First-principles data

- Mn3Cs2Te4 in Ibam, orthorhombic, neutral Cs vacancy (V_Cs), 36-atom host supercell: AM05 (remark: not the ground state) net spin moment of the cell 59 μB, largest spin moment on one atom 4.634 μB
- YHBrI in P-6m2, hexagonal, neutral Y vacancy (V_Y) (site 1 of 2), 32-atom host supercell: r2SCAN+D3(BJ) net spin moment of the cell 0.936 μB, largest spin moment on one atom 0.105 μB
- ZrLi2Rb2Te4 in C2, monoclinic, neutral Zr-on-Li antisite (Zr_Li) (site 2 of 2), 36-atom host supercell: vdW-DF-C09 net spin moment of the cell 1 μB, largest spin moment on one atom 0.384 μB
- wolframite-type indium orthotantalate, Zn atom occupying a Ta lattice site (Zn_Ta), 1/4 substitution: PBEsol net spin moment of the cell 3 μB, largest spin moment on one atom 0.597 μB
- CuYF6 in R-3, rhombohedral, Cd atom occupying a Cu lattice site (Cd_Cu), 1/4 substitution: r2SCAN+rVV10 net spin moment of the cell 7 μB, largest spin moment on one atom 1.270 μB
- ReSTe in I-4m2, tetragonal, Co atom occupying a Re lattice site (Co_Re), 1/8 substitution: PBEsol (remark: doubtful) net spin moment of the cell 0.111 μB, largest spin moment on one atom 0.096 μB
- Sr2As in I4/mmm, tetragonal, neutral interstitial As (As_i), 30-atom host supercell: r2SCAN+D3(BJ) (remark: doubtful) net spin moment of the cell 0.110 μB, largest spin moment on one atom 0.053 μB
- M-carbon (C) in C2/m, neutral Li interstitial, 32-atom cell: r²SCAN net spin moment of the cell 1 μB, largest spin moment on one atom 0.261 μB
- dittmarite-type KH2CoPO5, neutral K vacancy (V_K), 40-atom host supercell: r²SCAN net spin moment of the cell 13 μB, largest spin moment on one atom 2.796 μB
- silver tetracyanoborate in P-43m, cubic, Pt atom occupying a B lattice site (Pt_B), 1/4 substitution: WC net spin moment of the cell 1 μB, largest spin moment on one atom 0.134 μB
- AlSBr in C2/m, monoclinic, Cd atom occupying an Al lattice site (Cd_Al), 1/12 substitution: SCAN+rVV10 net spin moment of the cell 1.001 μB, largest spin moment on one atom 0.432 μB
- Ni2Ti4O in Fd-3m, cubic, S atom occupying an O lattice site (S_O), 1/4 substitution: r²SCAN (remark: doubtful: two programs disagree under PBEsol) net spin moment of the cell 11.06 μB